When a Pb$_{\mathrm{In}}$ center (site 2 of 3) in Al$_2$In$_3$N$_3$P$_2$ (space group Cm, no. 8) (site fraction 1/9) is calculated with HSE06 (remark: doubtful: it includes the strain energy of another functional's geometry), the energy of substitution is 2.23 eV. We ran optPBE-vdW on I substituting for Te in KTlTe2 (space group I4/mcm) (1 in 16) (remark: doubtful: it includes the strain energy of another functional's geometry) and found that its energy of substitution is -1.21 eV. We ran r²SCAN on Cu substituting for Pt in YbPt2 (space group Fd-3m) (1 in 16) and found that its energy of substitution is 0.87 eV. We ran r2SCAN+rVV10 on I substituting for Se (next to 3 Mn and 1 Ti) in Mn2TiSe4 (space group P1) (1 in 20) (remark: doubtful: it includes the strain energy of another functional's geometry) and found that its energy of substitution is 0.30 eV. When Bi substituting for Mo (site 3 of 3) in WMo3S2Te6 (space group Pm) (1 in 6) is calculated with r2SCAN+D3(BJ), the energy of substitution is 2.42 eV. When a Bi$_{\mathrm{Cu}}$ center in chalcopyrite copper gallium telluride (space group I$\bar{4}$2d, no. 122) (site fraction 1/8) is calculated with HSE06 (remark: doubtful: it includes the strain energy of another functional's geometry), the energy of substitution is 3.62 eV. When a Li$_{\mathrm{Na}}$ center (site 4 of 4) in Ge$_2$MgNa$_4$Se$_6$ (space group C2, no. 5) (site fraction 1/8) is calculated with HSE06 (remark: doubtful: it includes the strain energy of another functional's geometry), the energy of substitution is 0.08 eV. When Sb substituting for Ta in TaWN (space group P4/nmm) (1 in 8) is calculated with r2SCAN+SOC, the energy of substitution is 5.49 eV.